Simulation summary

Crystal	Functional	Remark	Result
WB(112)–Rh(111) interface	r2SCAN+rVV10	this method failed its lab check	separation work 4.89 J m-2; adhesion energy Wad (capped at twice the metal's surface energy) 4.89 J m-2; equilibrium wetting angle θeq 34 °
RuIn3(001) (P42/mnm) on top of HfO2(100) (Pca21)	r2SCAN+rVV10	-	ideal work of separation (W_sep) 0.66 J m-2; shortest film–substrate distance 2.25 Å; interface dipole (ID) 0.00 eV
Rh(111) on Ga2O3(0001) (corundum structure)	r2SCAN+rVV10	this method failed a lab check: a work of adhesion's change between two substrates	separation work 1.57 J m-2; adhesion energy Wad (capped at twice the metal's surface energy) 1.57 J m-2; equilibrium wetting angle θeq 114 °
Im-3m Ta(100) on Fm-3m PbS(100)	r2SCAN+rVV10	this method failed a lab check: work of separation	ideal work of separation (W_sep) 2.62 J m-2
LaSe(100) (Fm-3m) on top of GaN(10-10) (P63mc)	r2SCAN+rVV10	this method failed a lab check: work of separation	ideal work of separation (W_sep) 1.49 J m-2
P21/m Pt6Si5(001) on Pm-3m LaMg(110)	r2SCAN+rVV10	-	ideal work of separation (W_sep) 3.15 J m-2; shortest film–substrate distance 2.68 Å; Φ(Pt6Si5) − Φ(LaMg) 1.75 eV
BiOF(001) (P4/nmm) on top of BaSnF6(10-10) (R-3)	r2SCAN+rVV10	-	ideal work of separation (W_sep) 0.37 J m-2; shortest film–substrate distance 2.50 Å; interface dipole (ID) -0.30 eV
Ta-terminated Ta2N(10−11)–Mg(0001) interface	r2SCAN+rVV10	-	separation work 2.92 J m-2; adhesion energy Wad (capped at twice the metal's surface energy) 1.33 J m-2; equilibrium wetting angle θeq 0 °; interface spacing 1.56 Å
Co2Si(001) (Pnma) on top of Ta2AlC(0001) (P63/mmc)	r2SCAN+rVV10	-	ideal work of separation (W_sep) 4.94 J m-2; shortest film–substrate distance 2.30 Å; Φ(Co2Si) − Φ(Ta2AlC) -0.44 eV
R32 Ni3Se2(10-11) on Fm-3m PbSe(100)	r2SCAN+rVV10	this method failed a lab check: work of separation	ideal work of separation (W_sep) 0.87 J m-2
MgF2(110) (P42/mnm) on top of ScPdSb(110) (F-43m)	r2SCAN+rVV10	-	ideal work of separation (W_sep) 1.25 J m-2; shortest film–substrate distance 2.06 Å; interface dipole (ID) 0.12 eV
Zr5Te4(110) (I4/m) on top of Si3N4(10-10) (P31c)	r2SCAN+rVV10	this method failed a lab check: work of separation	ideal work of separation (W_sep) 1.60 J m-2
CdTe(110) (F-43m) on top of Lu2Si2O7(010) (C2/m)	r2SCAN+rVV10	-	ideal work of separation (W_sep) 0.66 J m-2; shortest film–substrate distance 2.29 Å; interface dipole (ID) 1.82 eV
CoPt(101) (P4/mmm) on top of Cu3Sn(100) (Pmmn)	r2SCAN+rVV10	-	ideal work of separation (W_sep) 3.40 J m-2; shortest film–substrate distance 2.61 Å; Φ(CoPt) − Φ(Cu3Sn) 0.25 eV
MoP(10-11) (P-6m2) on top of NiGe(001) (Pnma)	r2SCAN+rVV10	-	ideal work of separation (W_sep) 2.84 J m-2; shortest film–substrate distance 2.35 Å; Φ(MoP) − Φ(NiGe) 0.04 eV
NiB(010) (Cmcm) on top of HfO2(001) (P42/nmc)	r2SCAN+rVV10	this method failed a lab check: work of separation	ideal work of separation (W_sep) 0.64 J m-2
V8N(100) (P42/mnm) on top of HfW2(110) (Fd-3m)	r2SCAN+rVV10	-	ideal work of separation (W_sep) 5.43 J m-2; shortest film–substrate distance 2.32 Å; Φ(V8N) − Φ(HfW2) 1.00 eV
Pm-3m CoGa(110) on R-3m AgScO2(0001)	r2SCAN+rVV10	this method failed a lab check: work of separation	ideal work of separation (W_sep) 1.94 J m-2
TiB2(10-11) (P6/mmm) on top of Si3Ge(210) (P-4m2) [diamond structure (310)]	r2SCAN+rVV10	this method failed a lab check: work of separation	ideal work of separation (W_sep) 2.37 J m-2
Te(10-10) (P3121) on top of FeSe2(101) (Pnnm)	r2SCAN+rVV10	-	ideal work of separation (W_sep) 0.45 J m-2; shortest film–substrate distance 2.56 Å; interface dipole (ID) -0.22 eV
P21/m MoTe2(001) on Fm-3m PrN(100)	r2SCAN+rVV10	this method failed a lab check: work of separation	ideal work of separation (W_sep) 0.57 J m-2
Sc2Si2O7(111)–Sn(100) interface	r2SCAN+rVV10	this method failed a lab check: a work of adhesion's change between two substrates	separation work 0.41 J m-2; adhesion energy Wad (capped at twice the metal's surface energy) 0.41 J m-2; equilibrium wetting angle θeq 108 °
BaTiO3(100) (P4mm) on top of AlInAs2(100) (P-4m2) [zincblende (110)]	r2SCAN+rVV10	-	ideal work of separation (W_sep) 0.87 J m-2; shortest film–substrate distance 1.84 Å; interface dipole (ID) -0.89 eV
BiOI(001) (P4/nmm) on top of GaP(110) (F-43m)	r2SCAN+rVV10	-	ideal work of separation (W_sep) 0.19 J m-2; shortest film–substrate distance 3.63 Å; interface dipole (ID) -0.06 eV